Simulation summary

Calculations on the band of the rock of CH3 bonded to C (mixed with the rock of CH3 bonded to N; the highest in wavenumber of 3 such; 4 modes per cell) at the reacting site after the step O-H* + Hf(NEtMe)4 → O-Hf(NEtMe)3* + HNEtMe on alpha-cristobalite SiO$_2$ (101) surface carrying 4.9 × 10¹⁴ single silanols/cm² (cell area 1.6 nm²) with rev-vdW-DF2 (remark: not checked against measurements; the product may have lower forms) yield an infrared intensity (per cell, field normal to the surface) of 17 km/mol.